Calculated properties

formula; system; theory; remark; core-level Ta 4f7/2 binding energy (from the Fermi level, calibrated to one measured line) [eV]
bare, distorted (100) surface of cubic TaN; "surface Ta atom (bonded to 5 N, and to C of the adsorbate; 0.6 Å below the adsorbate-free surface's top heavy atom; one of 2 alike) beside reacted CF2 (split into C (on N and Ta) and 2 × F (on Ta)), coverage 0.65 × 10¹⁴ cm⁻²"; RPBE ΔSCF on r²SCAN+rVV10 geometries; "its lab check passed, but had no case like this; the thin slab distorts; the surface is metastable, as it has a lower form; the slab is probably too thin, so it may be 0.4 eV off; its calibration, in a metal, may not carry over; other products may be lower"; 23.85